Simulation summary

According to PET-OMat-S (machine-learned potential), the (010) facet of TiTaAl<sub>2</sub>C<sub>4</sub> in #12 (film 6.2 angstroms in thickness) has a surface energy of 2.39 J/m2.
According to PET-OMAD-S (machine-learned potential), TiNbPdZn in #99 has a bulk modulus of 151 GPa.
According to HISS, neutral interstitial In (In<sub>i</sub>) in Ag<sub>6</sub>InAl in #148 (supercell size: 32 atoms) has a density of states within about 0.4 eV of the Fermi level of 0.233 states/eV per atom.
According to HSE, a Cl dopant on a Se site (ClSe) in ScAuSnS<sub>2</sub>Se in #63 (1/6 substitution) (remark: doubtful) has a substitution energy of -0.03 eV.
At the revTPSS level, MgYAl in P31m shows a density of states within about 0.4 eV of the Fermi level of 0.393 states/eV per atom.
At the PBEsol+DMFT level, the (001) facet of Ti<sub>6</sub>CrGa<sub>5</sub> in #71 (film 6.0 angstroms in thickness) shows a calculated band gap of 0.00 eV.
At the GGA-PBEsol level, a S dopant on a Te site (STe) in AgInSeTe in #160 (1/7 substitution) shows a density of states within about 0.4 eV of the Fermi level of 0.268 states/eV per atom.
According to HSE, the (100) facet of CaMgPt<sub>2</sub>Al in #119 (film 12.3 angstroms in thickness) has a density of states within about 0.2 eV of the Fermi level of 0.319 states/eV per atom.
At the r²SCAN level, a neutral S-on-Ge antisite (SGe) in Li<sub>2</sub>MgGeS<sub>4</sub> in #82 (32-atom supercell, elemental reference states) shows a defect formation energy of 4.14 eV.
At the r²SCAN level, a film, in (100) orientation, of Y<sub>2</sub>Zn<sub>2</sub>Al (≈10-Å-thick layer with the outermost Y substituted by Sc, indices in the ordered crystal's lattice basis) shows a work function of 3.26 eV.
At the PET-OMat-S (machine-learned potential) level, the (110) surface of ScSbSe in P4/nmm (5.4 Å film) shows a surface energy of 0.38 J/m2.
According to HSE, the (010) facet of MgCd<sub>2</sub>Hg<sub>2</sub>Te<sub>5</sub> in #44 (film 4.6 angstroms in thickness) has a calculated smallest direct gap of 2.296 eV.
At the HSE level, the (10-10) facet of Sr<sub>6</sub>Pt<sub>2</sub>Au in #162 (film 12.9 angstroms in thickness) (remark: doubtful) shows a density of states within about 0.2 eV of the Fermi level of 0.461 states/eV per atom.
At the GGA-PBEsol level, the (001) facet of Y<sub>2</sub>Zr<sub>2</sub>N<sub>3</sub> in #12 (film 11.1 angstroms in thickness) shows a surface energy of 1.87 J/m2.
At the HSE level, a neutral B vacancy defect (VB) in Zr<sub>2</sub>Co<sub>6</sub>B in #225 (36-atom supercell, elemental reference states) (remark: doubtful: it includes the strain energy of another functional's geometry) shows a defect formation energy of 1.67 eV.
At the HSE level, a film, in (110) orientation, of Ba<sub>3</sub>Ca (t ≈ 14 Å, outermost Ba atoms replaced with Eu) shows a largest spin moment on one atom of 7.272 μB.
At the HSE level, a neutral Nb vacancy (site 2 of 3) in Nb5W2 in I4/mmm (35-atom cell, W-rich) (remark: doubtful: it includes the strain energy of another functional's geometry) shows a defect formation energy of 4.34 eV.
According to r²SCAN, the (100) facet of Sc<sub>5</sub>S<sub>2</sub> in #15 (film 14.5 angstroms in thickness) has a mean distance to the nearest neighbour of 2.571 Å, a distance between the film's outermost nuclei of 13.17 Å and a shortest distance between two atoms of 2.510 Å.
According to HSE, the (10-11) facet of Cs<sub>2</sub>Sb<sub>2</sub>Al<sub>2</sub>O<sub>7</sub> in #164 (film 8.7 angstroms in thickness) has a calculated band gap of 3.02 eV.
At the HSE level, the (101) facet of Rh<sub>2</sub>CoAl<sub>3</sub> in #123 (film 11.1 angstroms in thickness) shows a calculated band gap of 0.00 eV.
According to DFT-LDA, a S dopant on a Cl site (SCl) (site 1 of 2) in Na<sub>2</sub>CdSnCl<sub>6</sub> in #146 (1/24 substitution) has a net spin moment of the cell of 1 μB and a largest spin moment on one atom of 0.263 μB.
At the r2SCAN+D3(BJ) level, HfZr<sub>2</sub>S<sub>2</sub>Se<sub>4</sub> in #8 shows a lattice constant a of 13.80 Å, a lattice constant b of 3.734 Å, a lattice constant c of 8.884 Å, a density of 5.574 g/cm³, a mean distance to the nearest neighbour of 2.606 Å and a β of the conventional cell of 105.3 °.
At the LAK level, the (11-20) surface of SrPb2Te3 in P-3m1 (11.5 Å film) (remark: doubtful: it includes the strain energy of another functional's geometry) shows a surface energy of 0.44 J/m2.
According to r²SCAN, a neutral Mo vacancy defect (VMo) in MoNi<sub>3</sub> in #223 (supercell size: 32 atoms, chemical potential limit: Ni-rich) (remark: doubtful) has a defect formation energy of 2.80 eV.